Computed values

| Compound | Space group | Case | Functional | Remark | Result |
|---|---|---|---|---|---|
| Ga6N5As | P31m | - | GGA-PBEsol | - | hole effective mass (harmonic mean over directions) 0.338 mₑ; Hill-averaged shear modulus GH 86.55 GPa; E_VRH 218.9 GPa; elastic stiffness constant C11 277.4 GPa; elastic stiffness constant C12 102.5 GPa |
| NiBiIn4 | P4/mmm | - | LDA | - | density of electronic states g(E) within roughly 0.2 eV on either side of the Fermi level 0.411 states/eV per atom; Hill-averaged shear modulus GH 14.53 GPa; E_VRH 40.59 GPa; elastic stiffness constant C11 97.11 GPa; elastic stiffness constant C12 41.71 GPa; elastic stiffness constant C13 49.49 GPa |
| ZnPbSn2P3Sb | P1 | +1% biaxial strain in the (100) plane | GAM | without LO-TO splitting | highest-frequency Γ mode without LO–TO splitting 309 cm^-1 |
| SrNiF6 | R-3m | -4.5% biaxial strain in the (11-20) plane | r²SCAN+rVV10 | - | theoretical Eg 2.10 eV |